First-principles data

Crystal; Symmetry; Case; Theory; Remark; Result; measured
Cd2Sn2SSe3; R3m; neutral Cd interstitial, 32-atom cell, from the pure elements; PET-MAD-S 1.6 (machine-learned potential); -; formation enthalpy 1.67 eV; -
SrAgAs(11-20) slab; P6_3/mmc, hexagonal; film thickness 4.4 Å; PBE; doubtful: it includes the strain energy of another functional's geometry; surface energy per unit area 0.72 J/m2; -
ilmenite TiFeO3(10-11) slab; -; film thickness 8.3 Å; r²SCAN; -; electron affinity χ 3.86 eV; -
Li4NI; R-3m, rhombohedral; neutral Li-site vacancy (6-fold site), supercell of 24 atoms; PBEsol; -; maximum local spin moment 0.153 μ_B; -
GdSb(001) slab; Fm-3m, cubic; film thickness 15.3 Å; PBEsol; -; maximum local spin moment 6.963 μ_B; -
Te2GeO6(010) slab; P2_1/c, monoclinic; film thickness 10.3 Å; HSE06@PBE; -; valence band maximum below the vacuum level 7.87 eV; -
TiGeN2O; Cm, monoclinic; C-for-N substitution (4-fold site), dopant: C, 8.33%; PBEsol; -; "net spin magnetic moment per cell 1 μ_B; maximum local spin moment 0.180 μ_B"; -
GeBiSbTe4; R3m; sheet, 2 layers; rev-vdW-DF2; doubtful; vacuum work function 5.38 eV; -
antifluorite Mg2Ge; Fm-3m; (311) surface, 13.4 Å film; r²SCAN; -; "mean NN distance 2.643 Å; geometric slab thickness excluding atomic radii 12.07 Å; shortest interatomic distance 2.495 Å"; -
BSb; -; Ge-for-B substitution in a sheet, 1 out of 16; HSEsol; doubtful: the step to a band edge, which was taken from another method's bands, may not hold here; valence band maximum below the vacuum level 5.19 eV; -
Mo3SnTe8; Pm; -; LDA; -; density of electronic states g(E) within roughly 0.4 eV on either side of the Fermi level 0.490 states/eV per atom; -
α-quartz SiO2; P3221; (0001) surface, 10.9 Å film; PBEsol; -; valence band maximum below the vacuum level 8.37 eV; SiO2 (amorphous): ionisation energy = 9.4 eV